First-principles data

crystal; symmetry; case; theory; result
LaRu₂P₂; No. 69; -; r2SCAN meta-GGA; volume 17.8 Å³/atom
Mg₄RhNi; No. 97; -; DFT (PBEsol); "lattice constant a 6.182 Å; lattice constant c 5.494 Å; density 4.094 g/cm³; mean distance to the nearest neighbour 2.650 Å; mean distance from Mg to its 4 nearest neighbours 2.650 Å"
Sn3Pt2S8Se2; P3m1; -1.5% uniaxial strain along [11-20], other dimensions held; optPBE-vdW; "energy relative to the unstrained cell 2.301 meV/atom; uniaxial stress, positive in tension -2.043 GPa"
Ag₂NiSi; No. 194; -; r2SCAN meta-GGA; density of states within about 0.2 eV of the Fermi level 0.442 states/eV per atom
FeRh4Ge3; P4/mmm; -; DFT (PBEsol); calculated band gap 0.00 eV
Mg2ScNbO6; R3; -; SevenNet-0 (machine-learned potential); "shear modulus (Hill average) 71.85 GPa; Young's modulus (Hill average) 186.7 GPa; elastic constant C11 262.6 GPa; elastic constant C12 119.1 GPa; elastic constant C13 100.8 GPa; elastic constant C33 235.3 GPa"
InAlWO6; P-31c; -; MACE-MPA-0 (machine-learned potential); volume 11.4 Å³/atom
MgGa₂PbN₄; No. 121; with the lattice vectors of MgGa₂SnN₄; HSE06 hybrid DFT; calculated smallest direct gap 1.819 eV
ordered Ta₁.₅Nb₁.₅Ir; No. 155; -; DFT (PBEsol); bulk modulus 250 GPa
VWPt₂; No. 65; -; TPSS; "density of states within about 0.2 eV of the Fermi level 0.838 states/eV per atom; mean Fermi velocity 3.736 10⁵ m/s"
ZrHf₂Mo; No. 123; with the lattice vectors of ZrTi₂Mo; DFT (PBEsol); "density of states within about 0.2 eV of the Fermi level 1.318 states/eV per atom; mean Fermi velocity 4.246 10⁵ m/s; Drude plasma energy (mean over directions) 6.894 eV; Drude plasma energy (in the basal plane) 7.400 eV; Drude plasma energy (along c) 5.752 eV; resistivity times mean free path, ρλ (mean over directions) 5.332 10⁻¹⁶ Ω m²"
AgAl₆; No. 12; with the lattice vectors of CuAl₆; DFT (PBEsol); calculated band gap 0.00 eV